DFT results

formula, symmetry, case, theory, remark, lowest optical phonon at the zone centre (negative if imaginary) [cm⁻¹]
ordered Sn₂NTe₀.₅Se₀.₅, "P6̄m2, #187", -, PET-MAD-S 1.6 (machine-learned potential), -, -75.26
MoAu8, I4/mmm, -, MACE-MPA-0 (machine-learned potential), doubtful: it relaxed to a cell whose proportions differ from the given one's by over 8%, 56.18
Sr3RuO6, R-3, -, SevenNet-l3i5 (machine-learned potential), -, 81.69
Al1 C2 Nb1, "P4/mmm, #123", -, MACE-MPA-0 (machine-learned potential), -, -167.5
Hf2 Si1 Zn3, "Fmmm, #69", -, PBEsol, -, -48.18
Y2AuZn3, P4mm, -, PBEsol, -, 65.73
CS2, P42/mnm, -, LDA, -, 50.66
Ba2SrCdTe4, P2/m, -, PBEsol, -, 11.18
Mn4 N3, "I4/mmm, #139", -, SevenNet-l3i5 (machine-learned potential), -, 77.50
BaMgBiTaO6, F-43m, -, BEEF-vdW, -, -245.7
Nb6 Re1, "R3̄, #148", -, GFN1-xTB (tight binding), -, 86.24
Ba1 Co1 P2 V1, "I4̄m2, #119", -, MACE-MPA-0 (machine-learned potential), -, 97.45
SrPtI6, R-3m, -, PET-OMat-S+D3(BJ) (machine-learned potential), -, -43.96
Cs3 Nb2 S11, "C2/c, #15", -, PBEsol, -, 20.81
UIr2Ge2, I4/mmm, +2% biaxial strain in the (001) plane, CHGNet 0.3.0 (machine-learned potential), not the ground state, -35.74
Ni5 U1, "F4̄3m, #216", +4.5% (111) biaxial strain, r2SCAN, -, 67.09